First-principles data

gaseous [FeCl2]2 was studied in PBE0-D3(BJ) (remark: a ground state's spin is unsure), where its energy of the nonet relative to the singlet equals 7 kJ/mol.
gaseous [FeBr2]2 was studied in PBE0-D3(BJ) (remark: a ground state's spin is unsure), where its energy of the nonet relative to the singlet equals 9.2 kJ/mol.
gaseous [FeI2]2 was studied in r2SCAN-D4//PBE0-D3(BJ) (remark: a ground state's spin is unsure), where its energy of the nonet relative to the singlet equals 22.1 kJ/mol.